First-principles data

crystal; symmetry; system; functional; remark; result
α-quartz SiO2; P3221; Re on Si's site, charge -1, spin 2, about C2 symmetry, nucleus: O with 1 Si at 1.57 Å and 1 Re at 1.95 Å, 1.95 Å from the atom with the most spin, mean of 2 alike; r2SCAN on HSE06 geometries; "the ground state is unsure; in a test radical the isotropic part was over 25% off the all-electron value"; "isotropic ¹⁷O hyperfine constant A_iso -9.37 MHz; axial component of the ¹⁷O hyperfine tensor, (A∥ − A_iso)/2 2.45 MHz"
alpha-aluminum oxide; R-3c, rhombohedral; C–N complex (C_Al–N_O), charge -1, spin 1/2, about C1 symmetry, nucleus: O with 1 C at 1.44 Å and 3 Al at 1.95 to 2.12 Å, 1.44 Å from the atom with the most spin; HSE; this charge is never the stable one; "isotropic ¹⁷O hyperfine constant A_iso -15.2 MHz; axial component of the ¹⁷O hyperfine tensor, (A∥ − A_iso)/2 -10.3 MHz; electric quadrupole interaction constant eQV_zz/h of O-17 -8.58 MHz; η 0.29; ∫(ρ↑ − ρ↓) dV over the atom's Voronoi cell 0.052 electrons; l = 0 projected spin population in the atom's PAW sphere 0.001 electrons"
monoclinic HfO2; P21/c; P on O's site, charge +2, spin 1/2, on the O site with 3 Hf at a mean 2.08 Å, about C1 symmetry, nucleus: O with 1 P at 1.69 Å and 3 Hf at 2.20 to 2.26 Å, 1.69 Å from the atom with the most spin; r2SCAN on HSE06 geometries; "this charge is never the stable one; in a test radical the isotropic part was over 25% off the all-electron value"; "isotropic ¹⁷O hyperfine constant A_iso -21.9 MHz; axial component of the ¹⁷O hyperfine tensor, (A∥ − A_iso)/2 -11.1 MHz"